First-principles data

When the (100) surface of ε-NTi2 (space group P4_2/mnm, tetragonal) (film 7.4 angstroms in thickness) is calculated with GGA-PBEsol, the work function is 2.48 eV.